First-principles data

a-InGaZnO4, Zn atom (bonded to 4 O; 3.76 Å from the defect) at an O vacancy holding one H (charge +1; as H on metal; the missing O was bonded to 3 In and 1 Ga; nearest metals In at 2.2 Å, Ga at 2.3 Å, In at 2.3 Å, In at 2.7 Å and Ga at 3.6 Å)
functional: r2SCAN
remark: not checked against measurements; a learned potential made the glass; without the cell's charged background, about 0.2 eV higher per unit of positive charge; with the core hole its sign may differ
initial-state Zn 1s binding-energy shift (relative to its element's mean in the defect-free film): -0.21 eV
initial-state Zn 1s binding-energy shift (relative to the same atom without the defect): -0.01 eV